Calculated properties

r²SCAN predicts that rhombohedral Ba2O6PtSi (space group R-3m) has a magnetic moment per atom of 0.0 μB/atom.

r2SCAN+rVV10 gives monoclinic As5LaW2 (space group P21/m) a magnetic moment per atom of 0.0 μB/atom.

r²SCAN predicts that monoclinic CrIrSi2 (space group P21/c) has a maximum on-site magnetic moment of 2.08 μB, a magnetization of 0.00 T, an abs(P(EF)) of 0.00 % and a FM stabilisation energy against the most favourable competing order of -31 meV per magnetic atom.

PBEsol predicts that tetragonal CoHf4Pd14Sc (space group P4/m) (remark: the magnetic order is undecided) has a magnetic moment per atom of 0.0 μB/atom.

r²SCAN gives orthorhombic B2Ga3Nb (space group Amm2) a ΔHf of -0.3 eV atom⁻¹.

r2SCAN with spin-orbit coupling, self-consistent gives orthorhombic Al3Fe2Th (space group Cmmm) a K (self-consistent r2SCAN+SOC) of 1.11 MJ/m³ and a magnetocrystalline anisotropy energy per magnetic site in r2SCAN with self-consistent spin-orbit coupling of 0.354 meV.

r2SCAN+rVV10 gives trigonal Cd6Se5Te (space group P3m1) a crystallographic density Dx of 5.64 g cm⁻³, a decomposition energy ΔEd (compound minus competing phases) of 10 meV atom⁻¹ and an atomization energy per atom of 2.68 eV atom⁻¹.

r2SCAN+U predicts that gamma-O5Ti3 (remark: the magnetic order is undecided) has a maximum on-site magnetic moment of 0.61 μB, a magnetization of 0.27 T and a FM stabilisation energy against the most favourable competing order of 1 meV per magnetic atom.

r²SCAN predicts that the monoclinic Cd3Cr8NiS16(113) surface (space group Cc) (remark: may be polar) has a γ_surf of 0.8 J/m².

r2SCAN+rVV10 gives tetragonal O5SiTe (space group I-4) a ΔHf of -1.8 eV atom⁻¹.

r²SCAN gives Mn22AgB6 (space group Fm-3m) a magnetic moment per atom of 0.2 μB/atom.

r2SCAN+U gives monoclinic Cu2O5W (space group C2/m) a magnetic moment per atom of 0.0 μB/atom.